DFT results

* GeB2O3(OH)2 [Cm]: r2SCAN density 3.19 g/cm3, energy relative to the most stable decomposition products 96 meV atom⁻¹, E_coh 5.30 eV/atom
* orthorhombic LiTi3N4 (lithium titanium nitride) [Cmmm]: r2SCAN density 4.63 g/cm3, energy relative to the most stable decomposition products -13 meV atom⁻¹, E_coh 6.07 eV/atom, electronic density of states at the Fermi level N(E_F) 0.18 per eV per atom
* tetragonal Mn4FeNi intermetallic [P4/mmm]: r2SCAN density 7.21 g/cm3, energy relative to the most stable decomposition products 18 meV atom⁻¹, E_coh 3.79 eV/atom, electronic density of states at the Fermi level N(E_F) 0.68 per eV per atom
* Sr5Tl3 [I4/mcm]: r²SCAN+rVV10 density 5.67 g/cm3